DFT results

DFT-r2SCAN gives the (201) surface plane of Zn4ZrY3 (P4/mmm, tetragonal) (Y termination above Y, Zr and Y and, on the other side, Zn termination above Zn, Zn and Zn) a surface energy averaged over both terminations of 1.50 J m⁻² and a half the trace of the mean surface stress tensor (tensile positive) of 0.9 N/m.